DFT results

Mg4RhNi (I422), (100) surface, 6.2 Å film / TM (remark: doubtful) / density of states within about 0.2 eV of the Fermi level 0.536 states/eV per atom
BPd6Zn2, (111)-oriented film, ca. 9 Å thick, in the ordered crystal's own setting / v2-sregTM (remark: doubtful) / density of states within about 0.2 eV of the Fermi level 0.257 states/eV per atom
Sc3Mo4 (I4/mmm), (100) surface, 7.9 Å film / AM05 / density of states within about 0.2 eV of the Fermi level 1.511 states/eV per atom
IrSi (P21/c, monoclinic), (010) slab, t_film = 15.9 Å / BEEF-vdW / density of states within about 0.2 eV of the Fermi level 0.242 states/eV per atom
HfPd8Al2 (Immm), (001) surface, 12.2 Å film / r2SCAN+SOC / density of states within about 0.2 eV of the Fermi level 0.309 states/eV per atom
WMoVSe6 (Cm) / r2SCAN+D3(BJ) / density of states within about 0.2 eV of the Fermi level 0.115 states/eV per atom / spin polarisation near the Fermi level -53.30 % / largest spin moment on one atom 0.913 μB
AgCu5Pt4 (P4/mmm, tetragonal), (101) slab, t_film = 8.1 Å / PBEsol / density of states within about 0.2 eV of the Fermi level 0.803 states/eV per atom
Y3Ir (Pnma), (100) surface, 7.2 Å film / TM / density of states within about 0.2 eV of the Fermi level 1.394 states/eV per atom
Nb9Ta (P4/mmm, tetragonal), (101) slab, t_film = 9.6 Å / AM05 / density of states within about 0.2 eV of the Fermi level 1.117 states/eV per atom
AlLuPt (Pnma, orthorhombic), (100) slab, t_film = 10.0 Å / HSEsol+SOC (remark: doubtful) / density of states within about 0.2 eV of the Fermi level 0.424 states/eV per atom
Sn2TmZn (P4/nmm, tetragonal) / r2SCAN / density of states within about 0.2 eV of the Fermi level 1.055 states/eV per atom / spin polarisation near the Fermi level -57.48 % / largest spin moment on one atom 1.483 μB
SZr3 (Cmcm, orthorhombic) / mBEEF / density of states within about 0.2 eV of the Fermi level 0.549 states/eV per atom
Fe3Si4 (C2/m, monoclinic), (001) slab, t_film = 4.4 Å / HSE06 / density of states within about 0.2 eV of the Fermi level 0.246 states/eV per atom / spin polarisation near the Fermi level -4.60 % / largest spin moment on one atom 2.377 μB
Lu2CAt2 (P-3m1), sheet, 3 layers / LDA / density of states within about 0.2 eV of the Fermi level 0.121 states/eV per atom
AgAu (Pmma, orthorhombic), (100) slab, t_film = 11.9 Å / r2SCAN / density of states within about 0.2 eV of the Fermi level 0.281 states/eV per atom
Cu5Mo (P4/mmm, tetragonal), (110) slab, t_film = 3.6 Å / HSE06 / density of states within about 0.2 eV of the Fermi level 0.414 states/eV per atom